DFT results

| Compound | Symmetry | System | Functional | Remark | Result |
|---|---|---|---|---|---|
| Ca<sub>2</sub>Mg<sub>3</sub>Y | P4/mmm | (110) face, d<sub>slab</sub> = 8.1 Å | r²SCAN+D3(BJ) | - | density of states N(E) averaged over approximately E<sub>F</sub> ± 0.2 eV 1.111 states/eV per atom |
| Ta<sub>3</sub>Mo | P2<sub>1</sub>/m | - | mBEEF | - | density of states N(E) averaged over approximately E<sub>F</sub> ± 0.2 eV 0.899 states/eV per atom |
| ScHf<sub>3</sub>Te<sub>8</sub> | C2/m | ultrathin sheet, 2-layer | rVV10 | - | density of states N(E) averaged over approximately E<sub>F</sub> ± 0.2 eV 0.268 states/eV per atom |
| Ni3Al | Pmmn | - | HSEsol | - | density of states N(E) averaged over approximately E<sub>F</sub> ± 0.2 eV 0.521 states/eV per atom |
| WAg | Cmme | (100) face, d<sub>slab</sub> = 4.7 Å | v2-sregTM | - | density of states N(E) averaged over approximately E<sub>F</sub> ± 0.2 eV 0.673 states/eV per atom |
| Ti<sub>2</sub>MoAl | P4/mmm | (110) face, d<sub>slab</sub> = 13.7 Å | r²SCAN+SOC | - | density of states N(E) averaged over approximately E<sub>F</sub> ± 0.2 eV 0.893 states/eV per atom |
| La2Cu2Ga | Immm | (100) surface, 6.4 Å film | r2SCAN meta-GGA | - | density of states N(E) averaged over approximately E<sub>F</sub> ± 0.2 eV 0.745 states/eV per atom |
| NbTe2 | P-6m2 | sheet, 2 layers | DFT-LDA | - | density of states N(E) averaged over approximately E<sub>F</sub> ± 0.2 eV 1.021 states/eV per atom |
| Pd<sub>2</sub>Al | I4/mmm | (001) face, d<sub>slab</sub> = 14.8 Å | HSE06 hybrid DFT | doubtful | density of states N(E) averaged over approximately E<sub>F</sub> ± 0.2 eV 0.359 states/eV per atom |
| Mn<sub>2</sub>Pt<sub>5</sub>Zn | - | slab model of the (100) surface, roughly 8 Å in thickness, a {110} face of the cubic parent, outermost manganese substituted with vanadium | DFT (PBEsol) | - | density of states N(E) averaged over approximately E<sub>F</sub> ± 0.2 eV 0.671 states/eV per atom; spin polarization P close to the Fermi level 22.61 %; largest on-site spin moment 3.831 μB |
| Ti<sub>4</sub>Ru<sub>5</sub>Al | P4/mmm | (101) face, d<sub>slab</sub> = 11.9 Å | DFT (PBEsol) | - | density of states N(E) averaged over approximately E<sub>F</sub> ± 0.2 eV 0.423 states/eV per atom |
| HfB12 | Fm-3m | (001) surface, 3.7 Å film | DFT-LDA | - | density of states N(E) averaged over approximately E<sub>F</sub> ± 0.2 eV 0.471 states/eV per atom |
| Mg<sub>2</sub>Zn<sub>2</sub>Al | P4/mbm | (100) face, d<sub>slab</sub> = 16.5 Å | DFT-LDA | - | density of states N(E) averaged over approximately E<sub>F</sub> ± 0.2 eV 0.433 states/eV per atom |
| PtGaSi | P4/nmm | (101) face, d<sub>slab</sub> = 10.1 Å | mTASK | doubtful | density of states N(E) averaged over approximately E<sub>F</sub> ± 0.2 eV 0.406 states/eV per atom |
| Mn<sub>2</sub>Fe<sub>5</sub>Co | P-6m2 | (11-20) face, d<sub>slab</sub> = 3.7 Å | DFT (PBEsol) | doubtful: the cells may differ in a second way, such as a distortion that only some of them made, so their differences needn't come from the stated change | density of states N(E) averaged over approximately E<sub>F</sub> ± 0.2 eV 1.196 states/eV per atom; spin polarization P close to the Fermi level -18.85 %; largest on-site spin moment 3.516 μB |
| Ca3PdAl3Ge2 | P-62m | - | TASK | doubtful | density of states N(E) averaged over approximately E<sub>F</sub> ± 0.2 eV 0.387 states/eV per atom |
| TaZn<sub>8</sub> | I4/mmm | (100) face, d<sub>slab</sub> = 16.3 Å | r²SCAN+SOC | - | density of states N(E) averaged over approximately E<sub>F</sub> ± 0.2 eV 0.349 states/eV per atom |
| V<sub>2</sub>AuS<sub>4</sub> | Imm2 | - | r²SCAN+rVV10 | - | density of states N(E) averaged over approximately E<sub>F</sub> ± 0.2 eV 0.685 states/eV per atom |
| NbAu<sub>4</sub>Ag | P4/mmm | (110) face, d<sub>slab</sub> = 6.1 Å | HSE06 hybrid DFT | - | density of states N(E) averaged over approximately E<sub>F</sub> ± 0.2 eV 0.523 states/eV per atom |
| Pt<sub>7</sub>Ni<sub>2</sub> | - | slab model of the (11-20) surface, thickness ≈ 7 Å, indexed as {211} in the underlying cubic cell | HSE06 hybrid DFT | - | density of states N(E) averaged over approximately E<sub>F</sub> ± 0.2 eV 0.573 states/eV per atom; spin polarization P close to the Fermi level -29.32 %; largest on-site spin moment 1.498 μB |
| ordered Mn<sub>2</sub>Ga<sub>0.5</sub>Al<sub>2.5</sub> | C2/m | (100) face, d<sub>slab</sub> = 11.8 Å | r²SCAN+rVV10 | - | density of states N(E) averaged over approximately E<sub>F</sub> ± 0.2 eV 0.514 states/eV per atom; spin polarization P close to the Fermi level -28.04 %; largest on-site spin moment 4.047 μB |
| LaRuSi2 | P21/m | (010) surface, 4.1 Å film | DFT (PBEsol) | doubtful | density of states N(E) averaged over approximately E<sub>F</sub> ± 0.2 eV 0.613 states/eV per atom |
| Ba2PtAuAl4 | - | (010) film, about 8 Å thick (on the ordered crystal's own axes) | DFT (PBEsol) | - | density of states N(E) averaged over approximately E<sub>F</sub> ± 0.2 eV 0.564 states/eV per atom |
| CoPt<sub>4</sub>Cu<sub>5</sub> | P-1 | - | MS-PBEl | - | density of states N(E) averaged over approximately E<sub>F</sub> ± 0.2 eV 0.639 states/eV per atom; spin polarization P close to the Fermi level -21.77 %; largest on-site spin moment 2.180 μB |
| Au<sub>3</sub>Cu | Pmmm | (110) face, d<sub>slab</sub> = 4.1 Å | vdW-DF-cx | - | density of states N(E) averaged over approximately E<sub>F</sub> ± 0.2 eV 0.316 states/eV per atom |
| Ti<sub>4</sub>C<sub>2</sub>O | C2/m | (001) face, d<sub>slab</sub> = 9.2 Å | DFT (PBEsol) | - | density of states N(E) averaged over approximately E<sub>F</sub> ± 0.2 eV 0.761 states/eV per atom |
| Hf2NbGa | P4/mmm | - | BEEF-vdW | - | density of states N(E) averaged over approximately E<sub>F</sub> ± 0.2 eV 0.999 states/eV per atom; mean Fermi speed 3.611 10⁵ m/s |
| Ti5TaCo6 | Cmmm | (010) surface, 6.3 Å film | r²SCAN+rVV10 | doubtful | density of states N(E) averaged over approximately E<sub>F</sub> ± 0.2 eV 0.652 states/eV per atom; spin polarization P close to the Fermi level 4.38 %; largest on-site spin moment 1.398 μB |
| YPtP | P-6m2 | (11-20) face, d<sub>slab</sub> = 10.2 Å | DFT (PBEsol) | - | density of states N(E) averaged over approximately E<sub>F</sub> ± 0.2 eV 0.354 states/eV per atom |
| Ti<sub>2</sub>W<sub>2</sub>CN | I-4m2 | (100) face, d<sub>slab</sub> = 8.4 Å | r²SCAN+SOC | - | density of states N(E) averaged over approximately E<sub>F</sub> ± 0.2 eV 0.706 states/eV per atom |
| LaFe2C2 | Fddd | (010) surface, 8.5 Å film | DFT (PBEsol) | - | density of states N(E) averaged over approximately E<sub>F</sub> ± 0.2 eV 0.529 states/eV per atom |
| CuP<sub>4</sub> | - | slab model of the (010) surface, about 7 Å thick, with antimony in place of the outermost phosphorus | r2SCAN meta-GGA | - | density of states N(E) averaged over approximately E<sub>F</sub> ± 0.2 eV 0.394 states/eV per atom |